{"formula": "amorphous In-Ga-Zn oxide (In:Ga:Zn = 3:1:1)", "case": "O atom (bonded to 3 In and 1 Ga at 1.86 to 2.35 Å), defect-free, quenched sample 7", "xc": "HSE06 on r2SCAN geometries", "remark": "such values missed their lab check; a learned potential made the glass", "C_Q (e²qQ/h) of ¹⁷O [MHz]": -2.61}
{"formula": "GeO₂/Ge(001) (model 2)", "case": "Ge atom (bonded to 3 Ge at 2.46 to 2.51 Å; 0.0 Å from the defect's centre; 2.0 Å into the Ge from the interface) at a Ge dangling bond (backed by three Ge) (charge -1; 2.0 Å into the Ge from the interface) in a stack", "xc": "PBEsol ΔSCF on HSE06 geometries", "remark": "atoms' shifts narrowly missed their lab check; one small model of the interface", "BE(Ge 2p) − mean BE(Ge 2p inside defect-free Ge) [eV]": -1.00, "initial-state term of the Ge 2p XPS chemical shift, measured from the mean peak position within the Ge layer of the defect-free model [eV]": -1.07, "final-state contribution to the Ge 2p core-level shift relative to the mean line inside defect-free Ge [eV]": 0.07}
{"formula": "silicon adatom on the molybdenum/silicon-terminated (103) face of MoSi₂ (C11b)", "case": "ideal cut", "xc": "RPBE", "remark": "the same calculation in r2SCAN missed its lab check on pure metals' adatoms; this ideal face wouldn't be stable in equilibrium", "migration barrier along [010] [eV]": 0.52, "barrier height for diffusion in the [010] direction (lowest metastable state on the path taken as zero) [eV]": 0.28, "barrier height for migration crosswise to [010] [eV]": 0.91}
{"formula": "reaction Rh(Me-amd)(CO)2* → Rh(CO)2* + Me-amd* on Rh(111) precovered with 11.4 Al per nm²", "case": "1.57 nm² cell, Me-amd: N,N'-dimethylacetamidinate", "xc": "optB88-vdW//rev-vdW-DF2", "remark": "the same calculation in rev-vdW-DF2 missed its lab check on clean surfaces' barriers; the layer has a lower arrangement that the search missed; the surface itself rearranges; the search may have missed a lower arrangement of the layer; no saddle, as the path falls straight to the products; the top lies below the separated reactants or products", "barrier along the proposed path, relative to the gas-phase reactant [eV]": -3.87}
{"formula": "a-SiO₂ (4.1 OH/nm²)", "case": "band of the O-H stretch of weakly hydrogen-bonded OH bonded to Si (2 modes per cell) at the reacting site before the step O-H* + O-HfBr3* → (O)2HfBr2* + HBr (earlier: HfBr4 binds at O-H and loses Br as HBr), 1.5 nm² cell", "xc": "rev-vdW-DF2", "remark": "such values missed their lab check in r2SCAN+rVV10; one small patch, and a learned potential made the glass", "intensity-weighted mean harmonic frequency [cm^-1]": 3566}
{"formula": "additional B atom in a-Ti₃₇Al₂₇C₃₆", "case": "in one cell, at the most stable site, with nearby atoms C 1.53, C 1.68, Ti 2.23, Ti 2.32, Ti 2.38, Ti 2.40, Ti 2.41, Ti 2.54, Ti 2.66 Å away, without zero-point energy", "xc": "RPBE on rescaled r2SCAN geometries", "remark": "not checked against measurements; a most stable site has a host atom moved to another place, and a lower one may have been missed; a learned potential made the glass", "dissolution energy at the most stable site, per atom, with α-rhombohedral B as reference [eV]": -0.80}
{"formula": "amorphous In-Ga-Zn-O (In:Ga:Zn = 2:1:3)", "case": "In atom (bonded to 6 O at 2.11 to 2.24 Å), defect-free, quenched sample 3", "xc": "r²SCAN", "remark": "such values missed their lab check, which had only other elements; a learned potential made the glass", "quadrupole coupling constant C_Q of ¹¹⁵In [MHz]": -172, "electric field gradient asymmetry parameter": 0.67}
{"formula": "a-InGaZnO₄ (6.9 OH/nm²)", "case": "band of the O-H stretch of hydrogen-bonded OH bonded to Ga and In (one mode per cell) at the reacting site after the step O-AlCl2* + H2O → O-AlCl(OH)* + HCl (earlier: AlCl3 monomer binds at O-H and loses Cl as HCl), 1.2 nm² cell", "xc": "PBEsol", "remark": "not checked against measurements; one small patch, and a learned potential made the glass; the product may have lower forms", "IR band intensity per simulation cell (electric field along the surface normal) [km/mol]": 16}
{"formula": "Ge-O bond breaking by HF(aq) in GeO₂ modeled as a Ge(OH)₃-OGe(OH)₃ cluster", "case": "1 further explicit water, etchant at 1 mol/L, associative path", "xc": "LC-ωPBE-D3(BJ)/SMD//B3LYP-D4", "remark": "this method missed its lab check; the change with temperature is unreliable", "log10 of the reaction rate per bond in 1/s from the Eyring equation at 80 °C with 1 M etchant": 5.4}
{"formula": "the gas-phase ligand exchange Pt(CH3)2(cod) + TiCl4 → Pt(CH3)(cod)Cl + Ti(CH3)Cl3", "case": "cod: 1,5-cyclooctadiene", "xc": "PBE0-D3(BJ)//ωB97X-D3(BJ)", "remark": "not checked against measurements", "Δ‡H at 298 K (singlet PES, referenced to separated reactants) [kJ/mol]": 55.2}
{"formula": "zinc-blende boron nitride", "case": "Co atom occupying a B lattice site, charge -1, spin 3/2, about Td symmetry, nucleus: B with 4 N at 1.56 to 1.57 Å, 3.61 Å from the atom with the most spin, mean of 6 alike", "xc": "PBEsol on HSE06 geometries", "isotropic ¹¹B hyperfine coupling constant [MHz]": -0.11, "¹¹B anisotropic hyperfine constant b (A∥ = a + 2b) [MHz]": 0.49, "¹¹B nuclear quadrupole coupling eQV_zz/h [MHz]": -0.17, "spin density integrated over the atom's Voronoi cell [electrons]": 0.001}
{"formula": "nitrogen-vacancy–hydrogen complex near the interface of Si₃N₄-capped polar Al₀.₂₅Ga₀.₇₅N", "case": "1.4 Å into the Al0.25Ga0.75N from interface 1, the metal face, (0001), of Al0.25Ga0.75N against Si3N4", "xc": "HSE06", "remark": "one site in one model; the passivant doesn't stay bonded at the defect; its depth differs with its charge", "total spin magnetization in charge state +3 [μ_B]": 1, "shortest bond distance from the H atom, to a neighbouring N, charge state +3 [Å]": 1.026, "IAO charge of the H atom, charge state +3 [e]": 0.32, "Hirshfeld spin moment of the Ga atom carrying the most spin, charge state +3 [μ_B]": 0.17}
{"formula": "bare rutile SnO2(110)", "case": "ordered monolayer of the carboxylic acid C13H10O2 (R-COOH → RCOO* + H*, R = biphenyl-4-yl, H* on a surface anion), 3.11 molecules per nm², 2 per cell", "xc": "rev-vdW-DF2", "remark": "not checked against measurements; sensitive to the slab's thickness", "SAM formation energy per molecule vs the unfunctionalized surface and gas-phase precursor (negative if exothermic) [eV]": -2.79, "ΔE_rxn per unit area (vs uncoated surface + gas, negative if exothermic) [eV/nm²]": -8.7}
{"formula": "P42/nmc-phase Hf₀.₅Zr₀.₅O₂ whose cation sites are 6.25% Na and whose O sites are 4.69% vacant, the vacancies compensating the dopant", "case": "stress-free, one quasi-random Hf15Zr15Na2O61 cell", "xc": "HSE06", "remark": "not checked against measurements; the tetragonal cell is distorted, and is tetragonal only on average", "short lattice constant of the pseudocubic cell [Å]": 5.099, "intermediate pseudo-cubic cell parameter [Å]": 5.105, "long-axis lattice parameter of the pseudocubic cell [Å]": 5.122}
{"formula": "transition state for the gas-phase ligand-exchange reaction SiH₂I₂ + SiF₄ → SiHFI₂ + SiHF₃", "case": "singlet path", "xc": "ωB97X-D3(BJ)", "d(Si–H) of the forming bond [Å]": 1.61, "MBO(Si···H) for the bond being formed": 0.53}
{"formula": "CF₃CHCHC(CF₃)O on θ-CuAl₂(101), Al/Cu termination", "xc": "detailed balance with unit sticking on r2SCAN+rVV10//rev-vdW-DF2", "remark": "the same calculation in rev-vdW-DF2 missed its lab check on binding energies; the surface itself rearranges", "log10 k_des(200 °C) in s⁻¹": -7.3, "log10 k_des(300 °C) in s⁻¹": -2.7, "log10 k_des(400 °C) in s⁻¹": 0.5}
{"formula": "hydroxyl-terminated α-Al₂O₃(0001) (15.3 μ-OH/nm²)", "case": "band of the Si-O stretch of O bonded to two Al and Si (one mode per cell) at the reacting site after the step O-H* + Si(nPr)Cl3 → O-Si(nPr)Cl2* + HCl, 1.4 nm² cell", "xc": "r2SCAN+rVV10", "remark": "not checked against measurements; the product may have lower forms", "IR band intensity per simulation cell (electric field along the surface normal) [km/mol]": 140}
{"formula": "wurtzite gallium mononitride", "sg": "#186", "case": "defect pair of an As atom occupying a N lattice site and F at an interstitial site, charge 0, spin 1/2, about Cs symmetry, nucleus: Ga with 4 N at 1.97 to 2.01 Å and 1 F at 2.04 Å, 3.79 Å from the atom with the most spin, mean of 2 alike", "xc": "HSE06", "remark": "this charge is never the stable one; the isotropic part lacks core polarization", "⁶⁹Ga isotropic hyperfine coupling [MHz]": -13.1, "⁶⁹Ga anisotropic hyperfine parameter b (A∥ = a + 2b) [MHz]": 0.46}
{"formula": "cation–anion codoped Pca2₁ Hf₀.₅Zr₀.₅O₂ (Y on 12.5% of cation sites, F on 6.25% of anion sites)", "case": "stress-free, one quasi-random Hf14Zr14Y4O60F4 cell", "xc": "HSE06", "remark": "not checked against measurements", "B_VRH [GPa]": 199, "shear modulus (Voigt–Reuss–Hill average) [GPa]": 102}
{"formula": "bare AlN(10-10)", "case": "N atom (bonded to 2 C and Si, and to Al of the surface) of intact adsorbed SiH3(NMe2), coverage 1.08 per nm²", "xc": "PBEsol ΔSCF on r2SCAN+rVV10 geometries", "remark": "not checked against measurements; at best metastable, as a reacted form is lower", "core-level N 1s binding-energy shift (relative to N bonded to 2 C and Si in gaseous SiH3(NMe2)) [eV]": -0.43}
{"formula": "Ir", "sg": "Fm-3m", "case": "Re on Ir's site at the 1/2⟨110⟩ 60° dislocation, Burgers vector 1/2⟨110⟩, line along ⟨110⟩, glide plane (111), one defect per 8.1 Å of line", "xc": "r2SCAN on PBEsol geometries", "remark": "this method missed its lab check in other metals", "segregation energy to the dislocation, sign chosen so that positive means attraction [eV]": 0.28}
{"formula": "phosphorus incorporated on the aluminum sublattice at the Σ5 (210) symmetric tilt grain boundary about [001] in CsCl-type RuAl", "case": "2.51 solute atoms per nm²", "xc": "r²SCAN", "closest P-Ru approach [Å]": 2.28, "closest P-Al approach [Å]": 2.67, "grain boundary expansion relative to the clean boundary, measured along the boundary normal [Å]": -0.04}
{"formula": "SiI3OCH3 adsorbed on Si-terminated NbSi2(10-12) precovered with 11.7 O per nm²", "case": "1.53 nm² cell", "xc": "rev-vdW-DF2", "remark": "this method missed its lab check on clean surfaces; the surface itself rearranges; the layer has a lower arrangement that the search missed; may include a further rebuilding of the surface", "E_ads (negative if bound) [eV]": -0.81}
{"formula": "aqueous cleavage of the Si-O bond of Si(CH3)(OH)2-OSiH3 (a cluster model of a low-k organosilicate) by water (helped by F⁻)", "case": "3 further explicit waters, etchant at 1 mol/L, associative path", "xc": "ωB97M-V/SMD//B3LYP-D4", "remark": "this method missed its lab check; no saddle was found, so a constrained structure stands in for it; in ωB97M-V/SMD it lies below a neighboring minimum, so is no barrier from that side", "ΔG_TS1 referenced to the separate reactants (Si–O bond making and H transfer, T = 25 °C) [kJ/mol]": 76.2}
{"formula": "amorphous In-Ga-Zn-O (In:Ga:Zn = 1:1:4)", "case": "Zn atom (bonded to 5 O; to 4 O without the defect; 2.94 Å from the defect) at interstitial H (charge -1; as a hydroxyl; nearest metals Zn at 2.3 Å, Zn at 2.5 Å, Zn at 2.5 Å, Zn at 2.6 Å and Ga at 2.9 Å)", "xc": "LAK on r2SCAN geometries", "remark": "such values missed their lab check; a learned potential made the glass; it may ionize in a larger cell; metals trap two of the electrons, and in HSE06 such forms are almost never as stable as charge +1; includes a lasting rearrangement of the glass", "⁶⁷Zn NQCC (C_Q) [MHz]": -15.5}
{"formula": "clean mixed-dimer InP(001)-(2×4) surface", "case": "reaction Si2H6(g) → SiH3* + SiH3* (dissociative adsorption; SiH3 goes to the P atom and SiH3 to the In atom) at the two atoms of one dimer (bare In and bare P), 2.77 nm² cell", "xc": "r2SCAN+rVV10", "remark": "this method missed its lab check on barriers; the path's product lies well above the lowest", "backward reaction barrier [eV]": 0.66}
{"formula": "gaseous MoCl(CO)", "case": "name: carbonylchloromolybdenum", "xc": "G0W0@ωB97X-D3(BJ)//ωB97X-D3(BJ)", "remark": "not checked against measurements", "EB of occupied level 1 (numbered from the HOMO, degenerate levels grouped) [eV]": 8.6, "EB of occupied level 2 (numbered from the HOMO, degenerate levels grouped) [eV]": 8.9, "EB of occupied level 3 (numbered from the HOMO, degenerate levels grouped) [eV]": 9.4, "EB of occupied level 4 (numbered from the HOMO, degenerate levels grouped) [eV]": 11.0, "EB of occupied level 5 (numbered from the HOMO, degenerate levels grouped) [eV]": 11.6, "EB of occupied level 6 (numbered from the HOMO, degenerate levels grouped) [eV]": 12.0}
{"formula": "the gas-phase dissociative electron attachment e⁻ + Te(NH2)(NHtBu) → Te(NHtBu) + NH2⁻", "xc": "CCSD(T)//ωB97X-D3(BJ)", "remark": "not checked against measurements", "reaction threshold energy from thermochemistry at 0 K [eV]": 1.55}
{"formula": "amorphous Ga-Zn-O with Ga:Zn = 2:1", "case": "Zn atom (neighbours O at 2.04, 2.06, 2.09, 2.16 and 2.19 Å; nearest metal Ga at 2.93 Å; 5.68 Å from the defect) at an O vacancy holding one H (charge 0; as H on metal; the missing O was bonded to 2 Ga and 1 Zn; nearest metals Ga at 1.8 Å, Ga at 2.0 Å, Zn at 2.4 Å, Ga at 3.6 Å and Ga at 3.6 Å)", "xc": "r²SCAN", "remark": "a learned potential made the glass; it may ionize in a larger cell; this form is never the stable one in HSE06", "s-channel spin population in the atom's projector augmented-wave sphere [electrons]": 0.009, "p contribution to the atom's net spin in its projector augmented-wave (PAW) sphere [electrons]": 0.004, "d-projected spin population within the atomic PAW sphere [electrons]": 0.002}
{"formula": "h-BN-like Al₀.₇₅Sc₀.₂₅N with 6.25% Hf and 2.08% compensating vacancies on the cation sublattice, constrained to be planar", "case": "clamped to the wurtzite phase's (0001) plane at +1% biaxial strain, one quasi-random Al32Sc12Hf3N48 cell", "xc": "r2SCAN+rVV10", "remark": "not checked against measurements", "lattice parameter a [Å]": 3.306, "lattice constant c [Å]": 4.447}
{"formula": "an extra Rh atom in amorphous Ga2O3", "case": "mean over cells' lowest sites", "xc": "HSE06 on r2SCAN geometries", "remark": "not checked against measurements; a learned potential made the glass; charge or spin leaves the guest in some cells; an electronic state is unsure", "(+/0) defect level above the top of the valence band [eV]": 3.43}
{"formula": "shorted capacitor of wurtzite AlN (0001) on Pt(111) and under Ti-ended TiN(111)", "case": "8 cation planes thick, fcc Pt and rock-salt TiN strained to fit the film, abrupt single-domain model, polarized toward the top interface", "xc": "r2SCAN+rVV10", "remark": "not checked against measurements; an electrode reconstructed", "Pz(film center)/Pz(bulk) [%]": 98}